First-principles data

C-type Y2O3, substitutional silicon on the yttrium site, C1 defect of charge +2, with weakly broken C2 symmetry
functional: r²SCAN
⟨d(Si–O)⟩ over 4 O neighbors of the defect Si: 1.683 Å
total magnetic moment (spin contribution): 1 Bohr magnetons